Computed values

Crystal; Space group; Method; Magnetic moment [μB per atom]
CuIn3Sb2Te2; P-4m2, #115; HSE06+D3; 0.00